Computed values

## Zr2GeSiO8 in I-4, Hf substituting for Zr (site 1 of 2), 1 in 8
PBE results
length of lattice vector a: 4.845 Å
cell parameter along the c axis: 10.63 Å
⟨dNN⟩ (dopant site, 8-fold coordination): 2.220 Å
relative change in volume per atom: -0.087 %

## O4 Si1 Sn1 in C2
PBE results
mean Sn–neighbor distance (4 nearest neighbors): 1.967 Å

## α-PbO2-type SnO2 in Pbcn, (001) surface, 13.1 Å film
HSE06@PBE results
ionization potential: 8.6 eV
lab value: SnO2 (P42/mnm): ionisation energy = 7.9 eV

## hexagonal InN
HSE06 results
calculated band gap Eg: 0.6 eV
lab value: band gap = 0.7 eV (wurtzite, 298 K, approximate)

## rhombohedral Sb in R-3m, (10-11) surface, 10.8 Å film
optB86b-vdW results
remark: doubtful
D(E) averaged from about 0.2 eV below to about 0.2 eV above EF: 0.159 states/eV per atom

## Se4 Ti1 W1 in P-6m2, neutral Va_Se (next to 3 Ti), 24-atom supercell, elemental reference states
PET-MAD-S 1.6 (machine-learned potential) results
remark: doubtful: it includes the strain energy of another functional's geometry
formation enthalpy: 1.6 eV

## TaSn2S5Se, neutral Sn vacancy in a sheet, 36-atom cell, from the pure elements
r2SCAN results
remark: doubtful: it includes the strain energy of another functional's geometry
formation enthalpy: 2.5 eV

## Co1 Fe1 Mn2 in F-43m
PBEsol results
remark: doubtful: it includes the strain energy of another functional's geometry
E_f: 0.1 eV atom⁻¹

## Ce1 O6 Th2 in Immm, (0 0 1) facet, 11.7 Å thick film
r2SCAN+D4 results
CBM depth below vacuum: 2.7 eV

## ZnCdSe2O6 in P21/c
SevenNet-0 (machine-learned potential) results
volume per atom: 13 Å³ per atom

## C6 Pb1 Si5 in Cm
r2SCAN results
volume per atom: 11 Å³ per atom

## Hg1 Se1 Te5 Zn5 in P3m1, Li_Zn (site 2 of 5), 1-in-15 replacement
PBEsol results
calculated maximum gap around the Fermi energy: 0.622 eV
calculated energy of the lowest unoccupied state relative to the highest occupied state: 0.000 eV